{"formula": "GdLu3O6", "sg": "R3", "xc": "r²SCAN", "theoretical volume deformation potential aV of the bandgap [eV]": 0.53, "hydrostatic pressure coefficient of Eg [meV per GPa]": -3.5, "theoretical direct-gap volume deformation potential aV [eV]": 0.53, "magnetic moment enhancement for a volume increase of 1% [%]": 0.02}